Formula, System, Method, Remark, ¹⁷O QCC (C_Q) [MHz], Quadrupolar asymmetry
"InGaZnO4 (amorphous, low density, 4.75 g/cm³)", "O atom (bonded to 1 In, 2 Ga and 1 Zn; 3.13 Å from the defect) at an O vacancy (charge 0; the missing O was bonded to 1 In, 1 Ga and 2 Zn; nearest metals Zn at 2.1 Å, Ga at 2.2 Å, In at 2.3 Å, Zn at 2.4 Å and Zn at 3.0 Å)", r²SCAN, such values missed their lab check; a learned potential made the glass, -3.31, 0.69